1. 4H-GeC, -4.5% uniaxial deformation along [0001], cell otherwise fixed: HSE06 mean electron effective mass 0.32 electron masses
2. Be3Zn4S5Se2 [R3m], +6.75% shear, axes [1-100] and [0001]: r2SCAN mean electron effective mass 0.27 electron masses
3. Sb4TeSe3Cl4 [P3m1], under biaxial strain of -2.4% in the (0001) plane, other dimensions fixed: TASK mean electron effective mass 0.28 electron masses
4. MoCl6 [P-31m]: mBJ mean electron effective mass 1.88 electron masses
5. BaAg2SiO3Se [Cmm2], under biaxial strain of +2% in the (100) plane, other dimensions fixed: HSE06 mean electron effective mass 0.36 electron masses
6. alpha-cristobalite GeO2 [P41212]: WC mean electron effective mass 0.46 electron masses
7. Cs2GeCl5Br [I4mm], -1.5% [001] uniaxial strain: r2SCAN mean electron effective mass 0.61 electron masses
8. Ag2BiSbO4 [C2], on the lattice of K2BiSbO4: r2SCAN mean electron effective mass 0.67 electron masses